LDA predicts that SnGe3Se4 [Pm] (+1.5% biaxial strain in the (001) plane) has a calculated smallest valence-to-conduction band gap at the same k-point of 0.769 eV. r²SCAN predicts that α-sodium cobalt oxide has a calculated smallest valence-to-conduction band gap at the same k-point of 1.815 eV. r²SCAN gives SrAgSF [P4/nmm, no. 129] (uniaxial [001] strain of -3.6%, laterally clamped) a calculated smallest valence-to-conduction band gap at the same k-point of 1.845 eV. HSE06 gives CuAu-I ordered InGaAs2 [P-4m2] a calculated smallest valence-to-conduction band gap at the same k-point of 0.412 eV. As measured, Ga0.5In0.5As (alloy, F-43m) has a band gap of 0.81 eV.